Calculated properties

Within r2SCAN, LaPd4Bi (F-43m) is found to have an average partial charge on lanthanum by Bader partitioning of 1.54 e, an average partial charge on palladium by Bader partitioning of -0.42 e and an average partial charge on bismuth by Bader partitioning of 0.12 e.

Within r²SCAN+rVV10 shifted to the HSE06 gap, ordered Rb0.75K0.25TlCl2 (R-3m) is found to have a n_∞ of 1.79, an electronic dielectric constant of 3.22, a refractive index at 589 nm of 1.84, a Δn (long-wavelength limit) of 0.000, a birefringence Δn at 589 nm of 0.000 and an Abbe number V_d of 27.